[DFT-PBEsol] rhombohedral HfTiBN in R3m, Se dopant on a B site, dopant: Se, 14.3%: D(E) averaged from about 0.4 eV below to about 0.4 eV above EF = 0.263 states/eV per atom
[DFT (r2SCAN)] FeB in Cmcm, (001) surface, 4.4 Å film: E_vac − EF = 4.97 eV [expt.: FeB (Pnma): work function 3.6 eV]